Computed values

orthorhombic HoOsSc (Pnma), (001)-oriented surface by r2SCAN -> surface energy σ 1.41 J m-2
Pd3Ge4 (R-3m), (10-17) surface by r2SCAN+rVV10 -> surface energy σ 1.07 J m-2
orthorhombic La<sub>3</sub>Si<sub>4</sub> (Immm), (001)-oriented surface by r2SCAN -> surface energy σ 0.68 J m-2
orthorhombic Pd<sub>2</sub>W (Immm), (001)-oriented surface by PBEsol -> surface energy σ 2.52 J m-2
tetragonal Nb<sub>8</sub>V (I4/mmm), (101)-oriented surface by r2SCAN -> surface energy σ 2.42 J m-2
Cu2InBSe4 (I-4), (101)-oriented surface by r2SCAN -> surface energy σ 0.31 J m-2
orthorhombic HfN<sub>4</sub>Ti<sub>3</sub> (Cmmm), (201)-oriented surface by r2SCAN -> surface energy σ 1.50 J m-2
KBa4O5 (Immm), (105) surface by r2SCAN+rVV10 -> surface energy σ 0.47 J m-2
Zr2Si (I4/mcm), (101) surface by r2SCAN -> surface energy σ 2.10 J m-2
orthorhombic CCrV (P2<sub>1</sub>2<sub>1</sub>2), (101)-oriented surface by r2SCAN -> surface energy σ 2.82 J m-2
monoclinic Pr<sub>3</sub>SnTe<sub>2</sub> (C2/c), (10-1)-oriented surface by r2SCAN+rVV10 -> surface energy σ 0.66 J m-2
tetragonal Ge<sub>2</sub>Mn<sub>2</sub>Y (I4/mmm), (104)-oriented surface by r2SCAN -> surface energy σ 1.18 J m-2